r2SCAN+rVV10 predicts that Ba3P14 [P21/c] has a ρ_calc of 3.30 g/cc, a decomposition energy (negative if stable) of -7 meV per atom and an atomization energy per atom of 3.94 eV atom⁻¹.
r2SCAN gives Nb2CrB2 [P4/mbm, No. 127] (remark: the magnetic order is undecided) a magnetization M of 0.03 Bohr magnetons per atom.
diffusion Monte Carlo on cohesion (with LDA's fixed nodes, against r2SCAN) gives Na2Te4O9 (sodium tetratellurite) [P-1, No. 2] a ΔE_coh (DMC − DFT) of -0.13 eV atom⁻¹.
r2SCAN+U predicts that SrAg2MnV2O8 [C2/c, No. 15] has a size of the bipolar splitting of 0.05 eV.
a learned potential, at 300 K with vibrations, on a structure that the potential relaxed and DFT didn't predicts that CuGa2AsS2 [I-4m2, No. 119] has a volume at 300 K from a machine-learned potential including vibrational effects of 20.06 Å^3/atom.
HSE06 gives CaAl2Si2-type BaMg2As2 a magnetization M of 0.00 Bohr magnetons per atom.
r2SCAN predicts that the (11-21) surface plane of CrSi2-type niobium digermanide has a surface energy per unit area of 1.49 J/m^2.
r2SCAN predicts that CsCuO2 [Cmcm, No. 63] has a ρ_calc of 4.33 g/cc, a decomposition energy (negative if stable) of -76 meV per atom and an atomization energy per atom of 3.71 eV atom⁻¹.
HSE06 predicts that AgBr2Cl [P21/m, No. 11] has a calculated smallest direct band-gap energy Eg,dir of 1.86 eV.
PBEsol predicts that Mg2Ni7 [C2/m, No. 12] (remark: the magnetic order is undecided) has a magnetization M of 0.19 Bohr magnetons per atom.
r2SCAN+rVV10 gives the (010) surface plane of SiP2O7 (silicon pyrophosphate) [P21/c, No. 14] an ionization energy of 9.45 eV.
r2SCAN gives MnFe6Ge6 [P6/mmm, No. 191] a heat of formation of -0.04 eV atom⁻¹.
HSE06 predicts that CaAg2GeSe4 [P-42m, No. 111] has a calculated smallest direct band-gap energy Eg,dir of 1.30 eV and a calculated energy gap including spin-orbit interaction of 1.20 eV.
r2SCAN+rVV10 gives K4BeAs2 [R-3m] a bulk modulus K of 18 GPa.
AFQMC on cohesion (with the RPA's size correction) predicts that defect chalcopyrite zinc indium selenide has an auxiliary-field QMC cohesive energy E_coh of 3.176 eV atom⁻¹ and a fraction of the cohesive energy due to electron correlation of 43 %.
r2SCAN predicts that the (01-11) surface plane of PtAg2 [P-3m1, No. 164] has a workfunction of 4.74 eV.